DFT results

Q: What does PET-OMat-S (machine-learned potential) give for W4MoN5 in P-6m2, #187?
A: The heat of formation is -0.25 eV/atom.

Task: estimate the DFT (PBEsol) result for Mo3Pt2Cu3 in R32.
Answer: heat of formation 0.10 eV/atom

Task: estimate the SCAN+rVV10 result for H4PbNCl3 in R3, #146.
Answer: heat of formation -0.89 eV/atom

Task: estimate the PET-MAD-S 1.6 (machine-learned potential) result for Ba7Sb3N2 in I4/mmm, #139.
Answer: heat of formation -1.09 eV/atom

Q: What does r2SCAN+rVV10 give for KAgMnCl6 in P312, #149?
A: The heat of formation is -1.32 eV/atom.

Task: estimate the PET-OMat-S (machine-learned potential) result for Pd9HfPb2 in P-3m1, #164.
Answer: heat of formation -0.47 eV/atom

Q: What does MACE-MPA-0 (machine-learned potential) give for Ti3MoCo4 in R-3m, #166?
A: The heat of formation is -0.23 eV/atom.

Task: estimate the r2SCAN meta-GGA result for Mn2Se3 in P2_1/m, #11.
Answer: heat of formation -0.76 eV/atom

Q: What does AM05 give for Hf3TaTi4 in P4/mmm, #123 (remark: doubtful: it includes the strain energy of another functional's geometry)?
A: The heat of formation is 0.09 eV/atom.

Q: What does HSE06+D3(BJ) give for CuScTe2 in P-4m2, #115 (remark: doubtful: it includes the strain energy of another functional's geometry)?
A: The heat of formation is -0.79 eV/atom.

Q: What does optB88-vdW give for Sc4ZrCd5 in P4/mmm, #123 (remark: doubtful: it includes the strain energy of another functional's geometry)?
A: The heat of formation is -0.32 eV/atom.

Task: estimate the HSE06 hybrid DFT result for MgCdY6In4 in P4/mmm, #123.
Answer: heat of formation -0.51 eV/atom